Computed values

compound & symmetry & case & method & remark & result \\
\hline
SnSiO$_{4}$ (100) & P-42$_{1}$m, No. 113 & 8.9-Å-thick slab & DFT-PBEsol & - & ionization potential 7.69 eV \\
BN & Cmc2$_{1}$, No. 36 & neutral H$_\text{i}$, 32-atom simulation cell, +1.6% equibiaxial strain parallel to (11-20) & DFT-PBE & - & M$_{tot}$ per cell 1 μ_B; maximum atom-resolved spin moment 0.145 μ_B \\
CdAsP & I2$_{1}$2$_{1}$2$_{1}$, No. 24 & - & DFT-r2SCAN & - & G$_{Hill}$ 25.19 GPa; Young's modulus (Voigt–Reuss–Hill average) 64.25 GPa; formation energy referenced to the I4122 phases of CdAs$_{2}$ and CdP$_{2}$ 19.99 meV atom⁻¹; VRH Poisson's ratio 0.275; longitudinal sound velocity v$_{l}$ (polycrystalline) 4.005 km/s; transverse acoustic velocity v$_{T}$ in polycrystalline form 2.231 km/s \\
TiMoGe2 & P-6m2 & (010) surface, 9.1 Å film & DFT-PBE & - & near-Fermi-level density of states (DOS, window half-width ≈ 0.2 eV) 0.873 states/eV per atom \\
O3-RhNaO$_{2}$ & R-3m, No. 166 & neutral V$_\text{O}$, 28-atom simulation cell, with respect to the elemental phases & SevenNet-0 (machine-learned potential) & - & formation energy E$_{f}$ 2.98 eV \\
AgLi & P4/mmm, No. 123 & - & DFT (LDA) & doubtful & near-Fermi-level density of states (DOS, window half-width ≈ 0.4 eV) 0.257 states/eV per atom \\
nantokite (CuCl) & - & (110) face, 5.6-Å-thick slab & DFT-r2SCAN & - & γ$_{surf}$ 0.02 J/m^2 \\
Zn$_{2}$Cd$_{2}$S$_{3}$Se & P3m1, No. 156 & - & r2SCAN+D3(BJ)-ATM & - & calculated max. energy gap near E$_{F}$ 1.652 eV; calculated energy gap between occupied and unoccupied states 1.652 eV \\